DFT results

Formula	Case	Method	Remark	Stable charge state with the Fermi level at the VBM of orthorhombic HfO<sub>2</sub> [e]	Lowest-energy charge state with the Fermi level at the conduction-band minimum of orthorhombic HfO<sub>2</sub> [e]
(V_O + Cl) near the interface of amorphous SiO<sub>2</sub> with overlying orthorhombic HfO<sub>2</sub>(100)	0.7 Å into the orthorhombic HfO2 from interface 1	HISS	one site in one model; shallow levels aren't counted	1	-1